DFT results

Crystal & Space group & Method & Remark & Poisson's ratio (Hill average) & Longitudinal speed of sound in a polycrystal [km/s] & Transverse speed of sound in a polycrystal [km/s] & Elastic Debye temperature [K] \\
\hline
AgPdSn & Imm2 & PBEsol & - & 0.420 & 3.786 & 1.409 & 183.0 \\
ZnIr$_2$Te$_4$ & Fd$\bar{3}$m & PBEsol & - & 0.305 & 3.757 & 1.991 & 226.7 \\
Cr5NiPt2N2 & I4/mmm & PBEsol & doubtful & 0.263 & 6.162 & 3.493 & 519.4 \\
Cs$_4$AuCl$_3$ & Pm$\bar{3}$m & BEEF-vdW & - & 0.275 & 2.197 & 1.224 & 112.0 \\